Calculated properties

We ran r2SCAN on Cu4Ga3Ge [R3] and found that its density is 7.98 g/cm³, its formation energy with respect to competing phases is 159 meV atom⁻¹, its cohesive energy is 3.44 eV per atom and its total DOS at the Fermi energy is 0.30 per eV per atom.
We ran r2SCAN on Mg4Ti2O3N3 [P-3m1] and found that its density is 4.13 g/cm³, its formation energy with respect to competing phases is 4 meV atom⁻¹, its cohesive energy is 5.59 eV per atom and its total DOS at the Fermi energy is 0.12 per eV per atom.
We ran r2SCAN+rVV10 on Ag2In4Se7 [C2] and found that its density is 5.59 g/cm³, its formation energy with respect to competing phases is 0 meV atom⁻¹ and its cohesive energy is 3.33 eV per atom.
We ran r2SCAN on lutetium monobismuthide [P-6m2] and found that its density is 10.32 g/cm³, its formation energy with respect to competing phases is 253 meV atom⁻¹ and its total DOS at the Fermi energy is 0.08 per eV per atom.
When indium(II) sulfide [I4/mcm] is calculated with r2SCAN, the density is 4.76 g/cm³ and the cohesive energy is 3.25 eV per atom. As measured, InS (orthorhombic, Pnnm) has a density of 5.2 g/cm³ (298 K).
When YHfZr4GeNbO16 [P-42m] is calculated with r2SCAN, the density is 6.42 g/cm³, the formation energy with respect to competing phases is 27 meV atom⁻¹ and the cohesive energy is 7.13 eV per atom.
We ran optB86b-vdW on LiAl5 [Cmcm] and found that its density is 2.38 g/cm³, its formation energy with respect to competing phases is 38 meV atom⁻¹ and its total DOS at the Fermi energy is 0.43 per eV per atom.
We ran rev-vdW-DF2 on BaIn2Te2 [R-3m] and found that its density is 5.63 g/cm³ and its formation energy with respect to competing phases is 25 meV atom⁻¹.
When AlCrV2O8 [P-1] is calculated with r2SCAN+U, the density is 3.90 g/cm³.
We ran r2SCAN on Ta3Tc [P4/nmm] and found that its density is 15.70 g/cm³, its formation energy with respect to competing phases is 11 meV atom⁻¹, its cohesive energy is 7.86 eV per atom and its total DOS at the Fermi energy is 0.56 per eV per atom.
When B2SbP [I-42d] is calculated with r2SCAN, the density is 4.99 g/cm³, the formation energy with respect to competing phases is 284 meV atom⁻¹ and the cohesive energy is 4.59 eV per atom.
When Ca2TiO3 [Immm] is calculated with r2SCAN, the density is 3.67 g/cm³, the formation energy with respect to competing phases is 82 meV atom⁻¹, the cohesive energy is 5.89 eV per atom and the total DOS at the Fermi energy is 0.10 per eV per atom.
When PtZr2Se6 [P-31m] is calculated with r2SCAN+rVV10, the density is 6.31 g/cm³, the formation energy with respect to competing phases is 89 meV atom⁻¹ and the cohesive energy is 4.92 eV per atom.
We ran r2SCAN on CsRb5BaSi8O20 [P1] and found that its density is 3.54 g/cm³, its formation energy with respect to competing phases is 48 meV atom⁻¹ and its cohesive energy is 5.66 eV per atom.
When Sc2TiS5 [C2] is calculated with r2SCAN, the density is 2.86 g/cm³.
When L10 PdZn [P4/mmm] is calculated with r2SCAN, the density is 10.25 g/cm³, the formation energy with respect to competing phases is -69 meV atom⁻¹, the cohesive energy is 3.38 eV per atom and the total DOS at the Fermi energy is 0.20 per eV per atom.